formula; symmetry; method; result
BaYb2CoO5; No. 62; r²SCAN+U; "absolute value of the nuclear quadrupole coupling constant of cobalt 86.6 MHz; highest ν_NQR(Co) 17.6 MHz"
Ba2ThUS6; No. 14; r²SCAN+rVV10; "absolute value of the nuclear quadrupole coupling constant of thorium 325 MHz; highest ν_NQR(Th) 87.3 MHz"
Ir2ZnB2; No. 139; r²SCAN; "absolute value of the nuclear quadrupole coupling constant of boron 1.19 MHz; highest ν_NQR(B) 0.596 MHz"
VFe6Ge; P4/mmm; r²SCAN; "absolute value of the nuclear quadrupole coupling constant of germanium 3.37 MHz; highest ν_NQR(Ge) 0.562 MHz"
CuCoMnO4; P4122; r²SCAN+U; "absolute value of the nuclear quadrupole coupling constant of cobalt 10.8 MHz; highest ν_NQR(Co) 2.32 MHz; EFG tensor eigenvalue V_zz for Mn -2.72 ×10²¹ V/m²; (V_xx − V_yy)/V_zz at the Mn site 0.11; absolute value of the nuclear quadrupole coupling constant of manganese 21.7 MHz; highest ν_NQR(Mn) 6.49 MHz"
Ba2SrV2O8; R-3m; r²SCAN; "absolute value of the nuclear quadrupole coupling constant of strontium 80.0 MHz; highest ν_NQR(Sr) 13.3 MHz; EFG tensor eigenvalue V_zz for V -0.47 ×10²¹ V/m²; (V_xx − V_yy)/V_zz at the V site 0.00; absolute value of the nuclear quadrupole coupling constant of vanadium 0.585 MHz; highest ν_NQR(V) 0.125 MHz"
In2GeTe6; No. 15; r²SCAN+rVV10; "absolute value of the nuclear quadrupole coupling constant of germanium 17.6 MHz; highest ν_NQR(Ge) 2.91 MHz"
RbNaInI6; No. 1; r²SCAN+rVV10; "absolute value of the nuclear quadrupole coupling constant of sodium 1.62 MHz; highest ν_NQR(Na) 0.830 MHz; EFG tensor eigenvalue V_zz for In -6.85 ×10²¹ V/m²; (V_xx − V_yy)/V_zz at the In site 0.29; absolute value of the nuclear quadrupole coupling constant of indium 128 MHz; highest ν_NQR(In) 21.2 MHz"
Nd3MnAlS7; No. 173; r²SCAN; "absolute value of the nuclear quadrupole coupling constant of aluminum 1.15 MHz; highest ν_NQR(Al) 0.344 MHz"
ordered Hf0.5Ti0.5O2; No. 119; r²SCAN; "absolute value of the nuclear quadrupole coupling constant of titanium 4.49 MHz; highest ν_NQR(Ti) 0.962 MHz"
CaMgCuGe2; I-4m2; r²SCAN; "absolute value of the nuclear quadrupole coupling constant of magnesium 3.79 MHz; highest ν_NQR(Mg) 1.14 MHz; EFG tensor eigenvalue V_zz for Cu -1.14 ×10²¹ V/m²; (V_xx − V_yy)/V_zz at the Cu site 0.00; absolute value of the nuclear quadrupole coupling constant of copper 6.06 MHz; highest ν_NQR(Cu) 3.03 MHz"
TiInBi; Fddd; r²SCAN; "absolute value of the nuclear quadrupole coupling constant of indium 536 MHz; highest ν_NQR(In) 83.3 MHz; EFG tensor eigenvalue V_zz for Bi -60.3 ×10²¹ V/m²; (V_xx − V_yy)/V_zz at the Bi site 0.60; absolute value of the nuclear quadrupole coupling constant of bismuth 616 MHz; highest ν_NQR(Bi) 99.6 MHz"